| formula | system | functional | remark | result |
|---|---|---|---|---|
| an isolated pair of neutral Pb and Bi atoms | lowest electronic state found, relative to the separate atoms | scalar-relativistic r2SCAN | not checked against measurements; lacks spin-orbit coupling, which matters here | pair interaction energy at an interatomic distance of 1.2 Å 188.1 eV; pair interaction energy at an interatomic distance of 1.3 Å 122.3 eV; pair interaction energy at an interatomic distance of 1.4 Å 80.01 eV; pair interaction energy at an interatomic distance of 1.5 Å 52.46 eV; pair interaction energy at an interatomic distance of 1.6 Å 34.27 eV; pair interaction energy at an interatomic distance of 1.8 Å 13.98 eV |
| an isolated pair of neutral F and Sn atoms | lowest electronic state found, relative to the separate atoms | scalar-relativistic ωB97M-V | not checked against measurements | pair interaction energy at an interatomic distance of 0.2 Å 8315.3 eV; pair interaction energy at an interatomic distance of 0.25 Å 5119.9 eV; pair interaction energy at an interatomic distance of 0.3 Å 3361.5 eV; pair interaction energy at an interatomic distance of 0.35 Å 2336.4 eV; pair interaction energy at an interatomic distance of 0.4 Å 1684.7 eV; pair interaction energy at an interatomic distance of 0.45 Å 1228.1 eV |
| neutral Be atom interacting with a neutral Ge atom in vacuum | lowest electronic state found, relative to the separate atoms | scalar-relativistic r2SCAN | not checked against measurements | pair interaction energy at an interatomic distance of 0.1 Å 8994.6 eV; pair interaction energy at an interatomic distance of 0.125 Å 6249.4 eV; pair interaction energy at an interatomic distance of 0.15 Å 4529.1 eV; pair interaction energy at an interatomic distance of 0.2 Å 2573.6 eV; pair interaction energy at an interatomic distance of 0.25 Å 1587.7 eV; pair interaction energy at an interatomic distance of 0.3 Å 1050.7 eV |
| neutral Ar atom interacting with a neutral V atom in vacuum | lowest electronic state found, relative to the separate atoms | scalar-relativistic ωB97M-V | not checked against measurements | pair interaction energy at an interatomic distance of 1.1 Å 54.27 eV; pair interaction energy at an interatomic distance of 1.2 Å 37.09 eV; pair interaction energy at an interatomic distance of 1.3 Å 25.58 eV; pair interaction energy at an interatomic distance of 1.4 Å 17.60 eV; pair interaction energy at an interatomic distance of 1.5 Å 11.97 eV; pair interaction energy at an interatomic distance of 1.6 Å 8.057 eV |
| neutral In atom interacting with a neutral Ta atom in vacuum | lowest electronic state found, relative to the separate atoms | scalar-relativistic ωB97M-V | not checked against measurements | pair interaction energy at an interatomic distance of 0.9 Å 428.0 eV; pair interaction energy at an interatomic distance of 1 Å 268.7 eV |
| neutral S atom interacting with a neutral Sr atom in vacuum | lowest electronic state found, relative to the separate atoms | scalar-relativistic LDA | not checked against measurements | pair interaction energy at an interatomic distance of 0.5 Å 1184.7 eV; pair interaction energy at an interatomic distance of 0.6 Å 670.0 eV; pair interaction energy at an interatomic distance of 0.7 Å 415.6 eV; pair interaction energy at an interatomic distance of 0.8 Å 272.6 eV; pair interaction energy at an interatomic distance of 0.9 Å 181.5 eV; pair interaction energy at an interatomic distance of 1 Å 120.1 eV |
| neutral As atom interacting with a neutral Au atom in vacuum | lowest electronic state found, relative to the separate atoms | scalar-relativistic r2SCAN | not checked against measurements | pair interaction energy at an interatomic distance of 1.4 Å 30.49 eV; pair interaction energy at an interatomic distance of 1.5 Å 17.95 eV; pair interaction energy at an interatomic distance of 1.6 Å 9.920 eV; pair interaction energy at an interatomic distance of 1.8 Å 1.563 eV; pair interaction energy at an interatomic distance of 2 Å -1.614 eV; pair interaction energy at an interatomic distance of 2.2 Å -2.566 eV |
| an isolated pair of neutral He and Mg atoms | lowest electronic state found, relative to the separate atoms | scalar-relativistic LDA | not checked against measurements | pair interaction energy at an interatomic distance of 2 Å 0.562 eV; pair interaction energy at an interatomic distance of 2.2 Å 0.349 eV; pair interaction energy at an interatomic distance of 2.4 Å 0.209 eV; pair interaction energy at an interatomic distance of 2.6 Å 0.118 eV; pair interaction energy at an interatomic distance of 2.8 Å 0.062 eV; pair interaction energy at an interatomic distance of 3 Å 0.028 eV |
| neutral H atom interacting with a neutral Pd atom in vacuum | lowest electronic state found, relative to the separate atoms | scalar-relativistic MP2 | not checked against measurements | pair interaction energy at an interatomic distance of 0.05 Å 8671.2 eV; pair interaction energy at an interatomic distance of 0.07 Å 5418.0 eV; pair interaction energy at an interatomic distance of 0.1 Å 3156.2 eV; pair interaction energy at an interatomic distance of 0.125 Å 2180.8 eV; pair interaction energy at an interatomic distance of 0.15 Å 1581.3 eV; pair interaction energy at an interatomic distance of 0.2 Å 928.1 eV |
| neutral Tc atom interacting with a neutral Au atom in vacuum | lowest electronic state found, relative to the separate atoms | scalar-relativistic CCSD(T) | not checked against measurements | pair interaction energy at an interatomic distance of 1.5 Å 27.77 eV; pair interaction energy at an interatomic distance of 1.6 Å 17.84 eV; pair interaction energy at an interatomic distance of 1.8 Å 6.538 eV; pair interaction energy at an interatomic distance of 2 Å 1.210 eV; pair interaction energy at an interatomic distance of 2.2 Å -1.138 eV |
| neutral Mo atom interacting with a neutral In atom in vacuum | lowest electronic state found, relative to the separate atoms | scalar-relativistic ωB97M-V | not checked against measurements | pair interaction energy at an interatomic distance of 0.35 Å 8202.6 eV; pair interaction energy at an interatomic distance of 0.4 Å 5623.7 eV; pair interaction energy at an interatomic distance of 0.45 Å 4010.8 eV; pair interaction energy at an interatomic distance of 0.5 Å 2965.9 eV; pair interaction energy at an interatomic distance of 0.6 Å 1706.1 eV; pair interaction energy at an interatomic distance of 0.7 Å 998.2 eV |
| neutral Sc atom interacting with a neutral Br atom in vacuum | lowest electronic state found, relative to the separate atoms | scalar-relativistic CCSD(T) | not checked against measurements | pair interaction energy at an interatomic distance of 2.2 Å -3.591 eV |